{"compound": "hydroxylated rutile SnO₂(110) (4.7 terminal and 4.7 bridging OH per nm²)", "system": "reaction O-[C3H9Si]* + HfCl4 → O-HfCl3* + [C3H9Si]Cl at a full inhibitor layer of (dimethylamino)trimethylsilane (bound by SiMe3(NMe2) + H* → SiC3H9* + C2H7N; 2.3 per nm²), 1.29 nm² cell", "method": "optB88-vdW//r2SCAN+rVV10", "remark": "not checked against measurements; sensitive to the slab's thickness; the top may be a constrained point on the way into the layer", "transition-state energy (relative to the separated reactants) [eV]": 1.00}
{"compound": "model of the native oxide film on cobalt, wurtzite CoO(0001) with bridging OH at a surface density of 5.7 nm⁻²", "system": "reaction HfCl4 → HfCl3* + Cl* at a full inhibitor layer of 3-hexyne (bound by hexyne + H* → C6H11*; 2.8 per nm²), less one molecule per cell,, 1.40 nm² cell", "method": "optB88-vdW//r2SCAN+rVV10", "remark": "not checked against measurements; this method nearly closes the oxide's gap", "transition-state energy (relative to the separated reactants) [eV]": -2.73, "activation barrier (from the adsorbed state) [eV]": 0.20, "shift of the transition-state energy by the inhibitor (inhibited less uninhibited surface, each at its best site) [eV]": -0.17, "reaction energy (from the separated reactants to the adsorbed products) [eV]": -2.81}